Simulation summary

Formula & Symmetry & Method & Result & measured \\
\hline
BaAg & P63/mmc & r2SCAN+rVV10 & density 4.97 g/cm³; cohesive energy 2.90 eV/atom & BaAg (FeB type, Pnma): density 5.68 g/cm³ (X-ray diffraction) \\
Cs$_2$SnBr$_2$Cl$_4$ & No. 139 & r2SCAN & density 3.76 g/cm³; energy above competing phases 4 meV/atom; cohesive energy 3.07 eV/atom & - \\
K$_2$BaO & No. 129 & r2SCAN & density 1.96 g/cm³; energy above competing phases 55 meV/atom; cohesive energy 2.97 eV/atom; states at Fermi level 0.38 per eV per atom & - \\
GeV$_2$O$_4$ & No. 227 & r2SCAN+U & density 5.29 g/cm³; energy above competing phases 76 meV/atom & - \\